La2Y2SbBi3 (space group Pmm2), 2 + 2 superlattice
functional: PBE
average distance between Y and its 6 nearest neighbours: 3.195 Å